Calculated properties

* an O vacancy near the interface of Al2O3 on cation-terminated In0.5Ga0.5As(001), 5.8 Å into the amorphous Al2O3 from interface 2, the lower cation-terminated (001) face of In0.5Ga0.5As against Al2O3, at a site bonded to 3 Al: HISS (remark: one site in one model; shallow levels aren't counted; a nearby site is lower; a lower state of another sort isn't counted; a lower structure may be missing) equilibrium charge state with E_F = E_VBM of In0.5Ga0.5As 2 e, charge state with the lowest formation energy for E_F at the CBM of In0.5Ga0.5As 0.00 e